DFT results

crystal  space group  theory  result
Co2GaGe  P21  r2SCAN  formation energy -0.12 eV per atom
Ag16B8Ga7O32Tl  #82  r2SCANh  volume 11.4 Å³ per atom
Li3Ba3Sm2ScO9  C2/c  r2SCAN+rVV10  bulk modulus 100 GPa
NZr3  #182  LDA  formation energy -1.11 eV per atom